DFT results

SrAuAl2 (space group #63) by DFT (r2SCAN) -> 4d-projected local density of states at the Fermi level per eV per strontium atom 0.59, 5d-projected local density of states at the Fermi level per eV per gold atom 0.096, 3p-projected local density of states at the Fermi level per eV per aluminum atom 0.61
Ta5W4Cu (space group #123) by DFT (r2SCAN) -> 5d-projected local density of states at the Fermi level per eV per tantalum atom 0.74, 5d-projected local density of states at the Fermi level per eV per tungsten atom 0.74, 3d-projected local density of states at the Fermi level per eV per copper atom 0.34
La2NiPt4As3 (space group #115) by DFT (r2SCAN) -> 5d-projected local density of states at the Fermi level per eV per lanthanum atom 0.54, 4f-projected local density of states at the Fermi level per eV per lanthanum atom 0.096, 3d-projected local density of states at the Fermi level per eV per nickel atom 1.63, 5d-projected local density of states at the Fermi level per eV per platinum atom 0.44, 4s-projected local density of states at the Fermi level per eV per arsenic atom 0.037, 4p-projected local density of states at the Fermi level per eV per arsenic atom 0.35
Ba3Fe2InO9 (space group #164) by r²SCAN+U -> 5d-projected local density of states at the Fermi level per eV per barium atom 0.005, 3d-projected local density of states at the Fermi level per eV per iron atom 0.14, 5s-projected local density of states at the Fermi level per eV per indium atom 0.011, 5p-projected local density of states at the Fermi level per eV per indium atom 0.021, 2p-projected local density of states at the Fermi level per eV per oxygen atom 0.26
TaNb2W (space group #216) by DFT (r2SCAN) -> 5d-projected local density of states at the Fermi level per eV per tantalum atom 0.82, 4d-projected local density of states at the Fermi level per eV per niobium atom 0.97, 5d-projected local density of states at the Fermi level per eV per tungsten atom 0.78
La5Ni2Ag (space group #140) by DFT (r2SCAN) -> 5d-projected local density of states at the Fermi level per eV per lanthanum atom 1.04, 4f-projected local density of states at the Fermi level per eV per lanthanum atom 0.11, 3d-projected local density of states at the Fermi level per eV per nickel atom 0.31, 4d-projected local density of states at the Fermi level per eV per silver atom 0.056
NiPtBi (space group P-3m1) by r²SCAN+rVV10 -> 3d-projected local density of states at the Fermi level per eV per nickel atom 0.98, 5d-projected local density of states at the Fermi level per eV per platinum atom 0.29, 6s-projected local density of states at the Fermi level per eV per bismuth atom 0.027, 6p-projected local density of states at the Fermi level per eV per bismuth atom 0.37
Sc6Ru5Si (space group #65) by DFT (r2SCAN) -> 3d-projected local density of states at the Fermi level per eV per scandium atom 0.36, 4d-projected local density of states at the Fermi level per eV per ruthenium atom 0.35, 3p-projected local density of states at the Fermi level per eV per silicon atom 0.27
ScCuP2 (space group #129) by DFT (r2SCAN) -> 3d-projected local density of states at the Fermi level per eV per scandium atom 0.18, 3d-projected local density of states at the Fermi level per eV per copper atom 0.089, 3p-projected local density of states at the Fermi level per eV per phosphorus atom 0.21
InTi4S8 (space group #216) by DFT (r2SCAN) -> 5s-projected local density of states at the Fermi level per eV per indium atom 0.012, 5p-projected local density of states at the Fermi level per eV per indium atom 0.018, 3d-projected local density of states at the Fermi level per eV per titanium atom 0.35, 3p-projected local density of states at the Fermi level per eV per sulfur atom 0.025
Ta2Fe3Rh (space group #194) by DFT (r2SCAN) -> 5d-projected local density of states at the Fermi level per eV per tantalum atom 1.15, 3d-projected local density of states at the Fermi level per eV per iron atom 0.61, 4d-projected local density of states at the Fermi level per eV per rhodium atom 0.65
Mn5Ga6 (space group #12) by DFT (r2SCAN) -> 3d-projected local density of states at the Fermi level per eV per manganese atom 0.63, 4s-projected local density of states at the Fermi level per eV per gallium atom 0.022, 4p-projected local density of states at the Fermi level per eV per gallium atom 0.27